Computed values

formula & symmetry & functional & remark & formation enthalpy [eV per atom] \\
\hline
Sr3SnTe4 & Pm-3m & r²SCAN & - & -1.57 \\
Pd2AgSn & P-6m2 & PET-OMat-S (machine-learned potential) & - & -0.20 \\
InAlO3 & R3m & PW91 & - & -2.29 \\
HfTaNbN3 & I4mm & PBE+rVV10L & doubtful: it includes the strain energy of another functional's geometry & -1.32 \\